Calculated properties

At the DD-PBE0 on HSE06 geometries level, Mg on Ga's site next to N on O's site in β-Ga2O3 (space group C2/m) (charge +3, spin 1/2, on the O site with 3 Ga at a mean 1.91 Å and the Ga site with 6 O at a mean 2.00 Å, about C1 symmetry, nucleus: O with 1 N at 1.34 Å, 1 Ga at 1.98 Å and 1 Mg at 2.17 Å, 1.34 Å from the atom with the most spin) shows an isotropic ¹⁷O hyperfine constant A$_{iso}$ of -22.4 MHz, an axial component of the ¹⁷O hyperfine tensor, (A∥ − A$_{iso}$)/2 of -27.6 MHz, a ¹⁷O quadrupole coupling constant of -12.6 MHz and a spin-up minus spin-down electron count in the atom's Voronoi cell of 0.146 electrons. At the r²SCAN ΔSCF on r²SCAN+rVV10 geometries level, a surface O atom (bonded to 2 Hf; level with the adsorbate-free surface's top heavy atom) beside reacted Ta(NMe2)5 (split into C8H24N4Ta (on Hf and O) and C2H6N (on Hf)) on clean m-HfO$_2$(001) (0.95 nm⁻² coverage) (remark: its lab check passed, but had no case like this; the surface is metastable, as it has a lower form; includes a rearrangement of the slab; other products may be lower) shows a binding energy E$_b$ of the oxygen 1s level with respect to the vacuum level of the surface without adsorbates (calibrated to one measured line) of 534.91 eV, a XPS chemical shift of O 1s from the substrate component of -1.14 eV, an initial-state contribution to the substrate-referenced oxygen 1s binding-energy shift of -1.10 eV and a screening component of the substrate-referenced oxygen 1s binding-energy shift of -0.04 eV.